Calculated properties

DFT-HSE06 run on WMo₃O₆ (R3, no. 146) finished: theoretical electronic band gap = 0.00 eV
DFT-r2SCAN run on PtHfSr₂O₆ (C2/m, no. 12), under biaxial strain of +1.5% in the (001) plane finished: unit-cell edge length a = 9.969 Å, unit-cell edge length b = 5.744 Å, lattice constant c = 5.691 Å, mass density = 8.139 g cm⁻³, average nearest-neighbor distance = 2.125 Å, minimum distance from Pt to its nearest neighbors = 2.016 Å
DFT (LDA) run on Mo₅Ta₃ (Amm2, no. 38) finished: density of electronic states g(E) within roughly 0.2 eV on either side of the Fermi level = 0.554 states/eV per atom
DFT-r2SCAN run on SnAgCsCl₆ (P312, no. 149), +6.75% shear deformation between [112̄0] and [11̄00] finished: average nearest-neighbor distance = 2.593 Å, minimum distance from Ag to its nearest neighbors = 2.706 Å, longest Ag–X distance (X = first-shell neighbor) = 2.811 Å
DFT-r2SCAN run on Zr₂HfSiO₈ (I4̄2m, no. 121), under an applied pressure of 20 GPa finished: unit-cell edge length a = 4.849 Å, lattice constant c = 10.12 Å, mass density = 7.216 g cm⁻³, average nearest-neighbor distance = 1.853 Å, minimum distance from Zr to its nearest neighbors = 1.992 Å, longest Zr–X distance (X = first-shell neighbor) = 1.992 Å
DFT-PBEsol run on SnTi₂Sr₃O₉ (P3̄m1, no. 164) finished: static dielectric constant ε0 = 127.9
vdW-DF-C09 run on NaIBr₆ (R3̄, no. 148) finished: B0 = 25 GPa
LDA (VWN) run on YMoGe (P4/nmm) finished: total magnetic moment per atom = 0.00 μB/atom
DFT-r2SCAN run on In₃Au₃Pd₂ (P6̄2m, no. 189) finished: mean atomic volume = 18.4 Å^3/atom
DFT-HSE06 run on In₄PTe₃ (Pm3̄m, no. 221) (remark: doubtful: it includes the strain energy of another functional's geometry) finished: mixing enthalpy with respect to Fm3̄m InTe and Fm3̄m InP = 87.48 meV/atom
r2SCAN-L run on Ag₄Se₃S (Pm, no. 6) finished: formation energy from the elements = -0.07 eV/atom
DFT-r2SCAN run on W₃Zr₂N₅ (P6̄m2, no. 187) finished: density of electronic states g(E) within roughly 0.2 eV on either side of the Fermi level = 0.253 states/eV per atom